Gd-doped wurtzite GaN with Gd on 16.7% of cation sites, (0001) thin film under +2% biaxial strain, one quasirandom Ga$_{40}$Gd$_{8}$N$_{48}$ supercell by r2SCAN+rVV10 => CN_eff(Ga) 4.0, average length of bonds to Ga 1.977 Å, CN_eff(Gd) 4.1, average length of bonds to Gd 2.266 Å, CN_eff(N) 3.7, average length of bonds to N 1.996 Å